PBE predicts that SnAg₂Cu in Fm3̄m, cubic has a volume of 18.1 Å³ per atom. PBE predicts that InGa3AlP5 in Cm (on the lattice of InGa3AlAs5) has a harmonic mean of the directional hole effective masses of 0.133 m_e. PBE predicts that tantala (Ta₂O₅) in Pmmn, orthorhombic (ε_biax = -1.5% in the (010) plane, all other strains zero) has a CBM effective mass of 0.42 m_e. r2SCAN+rVV10 predicts that ZnSnO₂ in P4mm, tetragonal has an E_form of -1.28 eV per atom. GW (G0W0 from LDA) predicts that lithium niobate (LiNbO₃) in P4mm, tetragonal has a calculated electronic band gap of 3.70 eV. As measured, LiNbO3 (R3c) has an optical gap of 3.8 eV (optical absorption). RPBE gives HfZrTi2Si4 in Pm (+3.6% biaxial strain in the (001) plane) a volume of 17.3 Å³ per atom. PET-OMAD-S (machine-learned potential) predicts that Sn₂Cu₃Ag₃ in Pmm2, orthorhombic has an E_form of 0.02 eV per atom. PBEsol predicts that TiZr₂HfSi₄ in Pm, monoclinic ((001) plane strained biaxially by -3%) (remark: doubtful: the average over energy may be far from the value at the Fermi level itself, and can even change the other way) has a density of states within about 0.4 eV of the Fermi energy of 0.331 states/eV per atom. HSE06@PBE predicts that a free-standing 2D crystal of W₂S₃Se (uniaxially strained by +1.5% along a shortest lattice vector) (remark: doubtful) has an E_vac − E_CBM of 3.12 eV. PBEsol predicts that ZnCdTe₂ in R3m, rhombohedral has a harmonic mean of the directional hole effective masses of 0.136 m_e. r2SCAN predicts that NaLaHf2O6 in Fm-3m (remark: doubtful) has a volume of 13.7 Å³ per atom. r2SCAN gives a sheet of SnPtSe4 an IP of 5.83 eV.